First-principles data

## tetragonal SrMg₂Pb₂ in I4/mmm, tetragonal
GGA-PBEsol results
lowest optical phonon frequency at Γ (imaginary shown as negative): 40.27 cm⁻¹